First-principles data

- B diffusion in bulk bcc Mo: r²SCAN (remark: this method missed its lab check) activation energy including any defect formation 1.28 eV
- Al self-diffusion along the Σ9 (114)[1-10] symmetric tilt grain boundary in fcc Al: GGA-PBEsol (remark: the same calculation in r2SCAN missed its lab check) activation energy including any defect formation (along [1-10]) 0.55 eV, activation energy including any defect formation (along [22-1]) 1.21 eV, activation energy in the easiest direction minus the bulk's -0.84 eV
- GB diffusion of Cr in the Σ5 (310)[001] symmetric tilt GB of fcc Au: r²SCAN (remark: this method missed its lab check) activation energy including any defect formation (along [1-30]) 0.93 eV
- Cu diffusion in bulk hcp Ru: GGA-PBEsol (remark: the same calculation in r2SCAN missed its lab check) activation energy including any defect formation 5.02 eV
- Rh self-diffusion along the coincidence interface of Rh(111) with Si-terminated 3C-SiC(111), matched at 4:3 surface cells, rotated by 30°, SiC strained by 0.7% and 0.7%: RPBE (remark: the same calculation in r2SCAN missed its lab check; an idealized interface; may depend on the cell's width) activation energy including any defect formation (along [-101]) 2.85 eV, activation energy including any defect formation (along [1-21]) 2.85 eV
- grain-boundary self-diffusion of Cu along the Σ5 (310)[001] STGB in fcc Cu: r²SCAN (remark: this method missed its lab check) activation energy including any defect formation (along [001]) 0.62 eV, activation energy including any defect formation (along [1-30]) 0.99 eV, activation energy in the easiest direction minus the bulk's -1.35 eV
- C diffusion along the coincidence interface of Rh(111) with Al-terminated α-Al2O3(0001), 3:1 lattice match, 30° rotation, strains of -2.2% and -2.2% in Al2O3: r²SCAN (remark: this method missed its lab check; an idealized interface; the cell's two interfaces act on each other across the thin layer) activation energy including any defect formation (along [-101]) 1.24 eV, activation energy including any defect formation (along [1-21]) 1.24 eV, activation energy in the easiest direction minus the bulk's -0.37 eV, activation energy in the easiest direction minus the bulk's, plus the segregation energy -0.23 eV
- Rh self-diffusion along the Σ5 (001) twist grain boundary in fcc Rh: r²SCAN (remark: this method missed its lab check) activation energy including any defect formation (along [310]) 1.65 eV, activation energy including any defect formation (along [-130]) 1.66 eV
- GB diffusion of S in the Σ5 (310)[001] symmetric tilt GB of fcc Ag: GGA-PBEsol (remark: the same calculation in r2SCAN missed its lab check; may depend on the cell's width) activation energy including any defect formation (along [1-30]) 1.02 eV, activation energy in the easiest direction minus the bulk's -0.94 eV, activation energy in the easiest direction minus the bulk's, plus the segregation energy -1.53 eV
- O diffusing along the Cu(111)/TiN(111) CSL interface (N termination), 4:3 lattice match, 30° rotation, strains of -2.4% and -2.4% in TiN: GGA-PBEsol (remark: the same calculation in r2SCAN missed its lab check; an idealized interface) activation energy including any defect formation (along [-101]) 0.80 eV, activation energy including any defect formation (along [1-21]) 0.80 eV, activation energy in the easiest direction minus the bulk's 0.22 eV, activation energy in the easiest direction minus the bulk's, plus the segregation energy -0.13 eV
- diffusion of C atoms along the Σ5 (210) symmetric tilt grain boundary ([001] tilt axis) in bcc Nb: GGA-PBEsol (remark: the same calculation in r2SCAN missed its lab check) activation energy including any defect formation (along [001]) 1.54 eV, activation energy including any defect formation (along [1-20]) 2.17 eV, activation energy in the easiest direction minus the bulk's 0.10 eV, activation energy in the easiest direction minus the bulk's, plus the segregation energy -0.84 eV
- intergranular self-diffusion in fcc iridium along the (114)[1-10] symmetric tilt boundary (Σ = 9): RPBE (remark: the same calculation in r2SCAN missed its lab check) activation energy including any defect formation (along [1-10]) 2.08 eV, activation energy including any defect formation (along [22-1]) 2.88 eV, activation energy in the easiest direction minus the bulk's -1.99 eV
- N diffusion along the coincidence interface of Rh(111) with Ti-terminated TiN(111), matched at 16:13 surface cells, rotated by 13.9°, TiN strained by -0.4% and -0.4%: r²SCAN (remark: this method missed its lab check; an idealized interface) activation energy including any defect formation (along [-101]) 2.10 eV, activation energy including any defect formation (along [1-21]) 2.10 eV, activation energy in the easiest direction minus the bulk's 0.86 eV, activation energy in the easiest direction minus the bulk's, plus the segregation energy -1.17 eV
- C diffusion in bulk bcc W: r²SCAN (remark: this method missed its lab check) activation energy including any defect formation 1.61 eV
- Ru self-diffusion along the coincidence interface of Ru(0001) with Ti(0001), heterointerface cell of 16:13 surface cells at 13.9°, Ti lattice strained to fit by 2.2% and 2.2%: r²SCAN (remark: this method missed its lab check; an idealized interface; metastable, as the host can rebuild around the defect) activation energy including any defect formation (along [2-1-10]) 0.90 eV, activation energy including any defect formation (along [01-10]) 0.90 eV, activation energy in the easiest direction minus the bulk's -4.37 eV
- Cu self-diffusion along the coincidence interface of Cu(111) with Ti(0001), heterointerface cell of 4:3 surface cells at 30°, Ti lattice strained to fit by -0.6% and -0.6%: r²SCAN (remark: this method missed its lab check; an idealized interface; metastable, as the host can rebuild around the defect) activation energy including any defect formation (along [-101]) 1.39 eV, activation energy including any defect formation (along [1-21]) 1.39 eV